Simulation summary

| crystal | symmetry | system | method | remark | net magnetic moment [μB/atom] |
|---|---|---|---|---|---|
| Ir2O6Y | - | thin (11-20)-oriented layer, about 10 Å thick (on the ordered crystal's own axes) | r2SCAN meta-GGA | not the ground state | 0.1 |
| Fe2Co3Ga | P2/m | - | OFR2 | - | 1.6 |
| orthorhombic CrInS3 | Cmc2_1 | freestanding sheet, 2 layers | rVV10 | - | 0.6 |
| hexagonal vanadium diselenide | P-6m2 | freestanding sheet, 1 layer | rVV10 | - | 0.3 |
| FeZn | P4/mmm | (110) surface, 10.7 Å film | HSE06 hybrid DFT | doubtful: the cells may be in different spin or electronic states, so their differences needn't come from the stated change | 1.4 |
| tetragonal Cr4FeNb5 | P4/mmm | (1 1 0) facet, 8.6 Å film | HSE03 | - | 0.8 |
| Cr5Fe3 | Cmmm | (010) surface, 9.9 Å film | r2SCAN meta-GGA | doubtful | 1.1 |
| tetragonal Co2CrFe | I-4m2 | (1 0 0) facet, 5.2 Å film | DFT (PBEsol) | doubtful | 0.6 |
| monoclinic ferrous pyrophosphate | C2/m | - | mBEEF | - | 0.7 |
| Fe4Pt5Ni | P4/mmm | (110) surface, 7.6 Å film | r2SCAN meta-GGA | - | 1.6 |
| orthorhombic TaTe8V2W | Imm2 | - | r²SCAN+rVV10 | - | 0.2 |
| Ru2Co3Ni | P3m1 | (11-20) surface, 7.8 Å film | HSEsol | doubtful: the cells may be in different spin or electronic states, so their differences needn't come from the stated change | 1.4 |